When O2/WC(0001) (W-terminated, clean) (1.14 intact molecules per nm²) is calculated with rev-vdW-DF2 (remark: at best metastable, as a reacted form is lower in r2SCAN+rVV10), the shortest bond from adsorbate O to surface W is 1.87 Å.

We ran r2SCAN+rVV10 on r2SCAN geometries on an added Ru atom in a-SiCN:H (H content 21 at.%) (average of the lowest-energy sites of the cells) (remark: not checked against measurements; the glass is a bond-switching model; the guest binds to a flaw of the glass in some cells; charge or spin leaves the guest in some cells; an electronic state is unsure) and found that its transition level above valence band (0/-1) is 1.64 eV.

When the Mo interstitial (Mo_i) in ordered Ga0.25Al0.75P [#215] (ordered alloy) is calculated with r2SCAN meta-GGA (remark: the spin is unsure; a lower state may be missing), the local moment on the Mo atom (charge +1, in its PAW sphere) is 0.70 μB.

When wurtzite Al0.67Sc0.33N with Mg on 2.08% of the cation sites and Si on 2.08% of the cation sites (stress-free, one quasi-random Al30Sc16SiMgN48 cell, uniform polarization reversal through the layered hexagonal structure) is calculated with r2SCAN+rVV10, the volume per cation site (at the transition state) is 22.04 Å³, the c/a ratio (at the transition state) is 1.294 and the calculated band gap (at the transition state) is 2.16 eV.

We ran r2SCAN+rVV10 on a surface O atom (bonded to 2 La, and to Ta of the adsorbate; level with the adsorbate-free surface's top heavy atom) beside the adsorbed product of the step O-H* + O-Ta(NMe2)4* → (O)2Ta(NMe2)3* + HNMe2 (earlier: Ta(NMe2)5 binds at O-H and loses NMe2 as HNMe2) on hydroxylated hexagonal La2O3(0001), with 10.0 OH per nm² (coverage 0.83 per nm²) (remark: one of several forms of this termination; the surface is metastable, as it has a lower form; the product may have lower forms) and found that its shortest bond length O-La is 2.44 Å, its longest bond length O-La is 2.56 Å and its bond length O-Ta (to the adsorbate) is 1.90 Å.

We ran rev-vdW-DF2 on an ordered monolayer of the thiol C11H22S (R-SH → RS* + ½ H2, R = undec-10-enyl) on Ag(111) (clean surface) (surface density 4.63 molecules per nm², 1 in each cell) (remark: this kind of calculation missed its lab check; without the metal adatoms that real thiolates bind) and found that its monolayer thickness (from the uncoated surface's top atom to the molecules', not counting H) is 13.0 Å.

When C on Si's site near the interface of SiO2 on the polar faces of 4H-SiC (1.3 Å into the amorphous SiO2 from interface 2, the C face, (000-1), of 4H-SiC against SiO2, at a site bonded to 4 O, Fermi level at the VBM of 4H-SiC, against graphite and Si) is calculated with HSE06 hybrid DFT (remark: one site in one model; includes a wider rearrangement of the stack; involves a charge that breaks a bond of the interface's own; not checked against measurements), the formation energy (charge -2) is 11.35 eV.

When an O atom (bonded to 3 Ga; 3.08 Å from the defect) at an O vacancy (charge 0; the missing O was bonded to 3 Ga; nearest metals Ga at 1.2 Å, Ga at 1.7 Å, Ga at 2.6 Å, Ga at 3.1 Å and Ga at 3.1 Å) in amorphous oxide of Ga and Zn in the atomic ratio 5:1 is calculated with r2SCAN meta-GGA (remark: not checked against measurements; a learned potential made the glass; includes a lasting rearrangement of the glass; with the core hole its sign may differ), the initial-state O 1s binding-energy shift (relative to its element's mean in the defect-free film) is 0.00 eV and the initial-state O 1s binding-energy shift (relative to the same atom without the defect) is -0.03 eV.

We ran r2SCAN ΔSCF on a Ga atom (neighbours O at 1.90, 1.90, 1.90 and 1.95 Å; H at 1.72 Å; nearest metal Ga at 2.98 Å; 1.72 Å from the defect) at interstitial H (charge -1; as H on metal; nearest metals Ga at 1.7 Å, In at 1.9 Å, In at 2.9 Å, In at 3.2 Å and Ga at 3.6 Å) in amorphous In-Ga oxide (In:Ga = 2:1) (remark: not checked against measurements; a learned potential made the glass; usually not the lowest form at this charge; without the cell's charged background, about 0.2 eV higher per unit of positive charge) and found that its core-level Ga 2p binding-energy shift (relative to its element's mean in the defect-free film) is -0.06 eV.

When gaseous WO2(OH)(OtBu) (name: (tert-butoxo)(hydroxo)dioxotungsten) is calculated with G0W0@ωB97X-D3(BJ)//ωB97X-D3(BJ) (remark: not checked against measurements), the binding energy of occupied level 19 (counted from the highest, with levels of like energy grouped) is 28.0 eV and the binding energy of occupied level 20 (counted from the highest, with levels of like energy grouped) is 31.3 eV.

We ran r2SCAN ΔSCF on a Zn atom (with a share of the trapped electrons; neighbours O at 1.98, 2.00 and 2.00 Å; nearest metal Zn at 2.58 Å; 1.64 Å from the defect) at an O vacancy (charge 0; the missing O was bonded to 4 Zn; nearest metals Zn at 1.6 Å, Zn at 1.6 Å, Zn at 1.7 Å, Zn at 2.1 Å and Ga at 3.5 Å) in amorphous In-Ga-Zn-O (In:Ga:Zn = 5:1:6) (remark: not checked against measurements; a learned potential made the glass) and found that its core-level Zn 2p binding-energy shift (relative to its element's mean in the defect-free film) is 0.01 eV.

We ran PBEsol on HSE06 geometries on S on O's site next to S on O's site in β-Ga2O3 [C2/m] (charge +1, spin 1/2, on the O site with 3 Ga at a mean 1.91 Å and the O site with 3 Ga at a mean 1.91 Å, about Ci symmetry, nucleus: S with 3 Ga at 2.22 to 2.36 Å and 1 S at 2.44 Å, part of the defect and with the most spin, mean of 2 alike) (remark: this charge is never the stable one) and found that its quadrupole coupling eQVzz/h of ³³S is -18.4 MHz and its net spin on the atom (in its Voronoi cell) is 0.340 electrons.